DFT results

When a (111) slab in vacuum with 5 cation layers cleaved from bulk cubic HfO2 (space group P-43m) (surface loading of 2 H2O for every 44 Å² of each face) is calculated with r²SCAN+rVV10 (remark: not checked against measurements; the film left that phase as it relaxed, and what it became depends on the search), the excess stress per face along the cell's 7.16 Å edge (positive if tensile) is -2.35 N/m, the excess stress per face perpendicular to the cell's 7.16 Å edge (positive if tensile) is 0.65 N/m and the magnitude of the shear excess stress per face along the cell's 7.16 Å edge is 0.78 N/m.